DFT results

Q: What does PBEsol ΔSCF on r²SCAN+rVV10 geometries give for an Al atom (in CH3AlCl; bonded to C and Cl, and to Br of the surface) of reacted AlMe2Cl (split into CH3AlBrCl (with Br from the slab, with no bond to the surface) and CH3 (on Si)) on 2×1-reconstructed Si(100) slab with both atoms of every dimer singly Br-terminated (adsorbate coverage of 0.85 per nm²) (remark: not checked against measurements; other products may be lower)?
A: The ΔE_B(Al 2p3/2) relative to gaseous Me2AlCl (reference Al bound to 2 C and Cl) is -1.02 eV.

Q: What does RPBE//rev-vdW-DF2 give for the reaction IrCp(CO)2* → Ir(cyclo[CCHCHCHCH])(CO)2* + H* on Ir(111) precovered with 7.4 O per nm² (1.61 nm² cell) (remark: the barrier may be far too high, as the path may not begin at the reactant's lowest pose; it binds differently on the clean surface)?
A: The coverage-induced shift of the transition-state energy from its clean-surface value, both relative to the gas phase is 2.48 eV.

Q: What does HSE06 on r²SCAN geometries give for an O atom (bonded to 2 Ga and 1 Zn; 2.42 Å from the defect) (the higher in coupling of 2 such) at interstitial H (charge -1; as a hydroxyl; nearest metals Ga at 2.5 Å, Zn at 2.6 Å, Ga at 2.7 Å, Zn at 2.8 Å and Ga at 3.0 Å) in amorphous Ga-Zn oxide (Ga:Zn = 5:1) (remark: such values missed their lab check; a learned potential made the glass; metals trap two of the electrons)?
A: The nuclear quadrupole coupling constant C_Q of ¹⁷O is 5.07 MHz.

Task: estimate the ωB97M-V/C-PCM//B3LYP-D4 with no outer waters and a literature proton hydration energy result for the reaction [TeO(C2O4)(OH)3]⁻ + H2O ⇌ [TeO(C2O4)(OH)4]²⁻ + H⁺ in aqueous solution (ligand, in any protonation state: oxalate) (remark: the same calculation in ωB97M-V/SMD missed its lab check).
Answer: acidity constant pK_a at 25 °C 9.8

Q: What does RPBE//rev-vdW-DF2 give for the reaction CH3CCH2* → CH3C* + CH2* on Al/Cu-terminated θ-CuAl2(101)?
A: The activation barrier relative to the adsorbed reactant is 1.61 eV.

Q: What does PBEsol ΔSCF on r²SCAN+rVV10 geometries give for a C atom (in a molecule with no bond to the surface; bonded to 2 N) of intact adsorbed 1,3-dimethylimidazol-2-ylidene on α-cristobalite SiO2(101) with 2.4 OSiMe3 and 2.4 OH per nm² (coverage 0.61 per nm²) (remark: not checked against measurements; one of several forms of this termination)?
A: The C 1s CLS relative to C with 2 N neighbors in the gaseous NHC IMe is 0.17 eV.

Task: estimate the HSE06 result for an aluminum–vacancy defect pair (AlTi–VO) in tetragonal SrTiO3 (I4/mcm) (charge +2, spin 1/2, on the O site with 4 Sr and 2 Ti at a mean 2.49 Å, about C1 symmetry, nucleus: Al with 5 O at 1.78 to 1.85 Å, part of the defect, 1.84 Å from the atom with the most spin) (remark: some of the distortion may be the host's own; the isotropic part lacks core polarization).
Answer: smallest-magnitude principal component of A(²⁷Al) -30.1 MHz, principal ²⁷Al hyperfine coupling of second-largest magnitude -30.4 MHz and largest-magnitude principal value of the ²⁷Al hyperfine tensor -32.5 MHz

Task: estimate the r²SCAN result for a free-standing 0.48 nm diameter [110] nanowire of Ta2Si (I4/mcm) (10 atoms per repeat, as Ta6Si4).
Answer: N_broken/N_bulk for bonds no longer than 3.16 Å in the ideal cut 49 % and fraction of atoms with CN < CN_bulk in the ideal bulk-truncated structure 100 %

Q: What does r²SCAN give for palladium at the boron position (PdB) in ZrB2 (P6/mmm)?
A: The Bader charge on Pd is -1.33 e, the Pd site moment, m(Pd) is 0 μB, the relaxation volume is 15.6 Å³, the shortest Pd-B interatomic distance is 2.05 Å and the shortest Pd-Zr interatomic distance is 2.64 Å.

Task: estimate the PBEsol ΔSCF on r²SCAN geometries result for a fluorine–rhenium defect pair (FS–ReMo) in 2H-MoS2 (2H polytype, at the measured lattice, charge 0, atom: F with 2 Mo at 2.14 Å, part of the defect) (remark: such values missed their lab check, which had only other elements).
Answer: F 1s core-level binding energy shift relative to substitutional F on the S site in charge state -1 0.57 eV

Task: estimate the r²SCAN + harmonic transition-state theory result for a C_3≡Si• defect near the interface of SiO2 on the polar faces of 4H-SiC (0.8 Å into the 4H-SiC from interface 1, the Si face, (0001), of 4H-SiC against SiO2, total charge 0, reaction: among the atoms of Si-H + H2S, a step that breaks Si-H and S-H and forms Si-H, Si-S and O-H) (remark: one path at one site in one model; a more direct path may be much lower; only H's modes are counted; no tunnelling; not checked against measurements).
Answer: forward H/D kinetic isotope effect at 125 °C 1.9, forward H/D kinetic isotope effect at 400 °C 1.6, factor by which the reverse reaction is faster with hydrogen than with deuterium at 125 °C 2.4 and factor by which the reverse reaction is faster with hydrogen than with deuterium at 400 °C 1.7

Task: estimate the PBEsol on r²SCAN geometries result for dissolved Co in ZrSi2 (Cmcm) (rich limits set by the pure elements or spontaneous vacancies, ignoring other compounds) (remark: not checked against measurements).
Answer: activation energy for interstitial diffusion at equilibrium under Zr-rich conditions, referenced to the most stable site 3.63 eV and activation energy for interstitial diffusion at equilibrium under Si-rich conditions, referenced to the most stable site 3.63 eV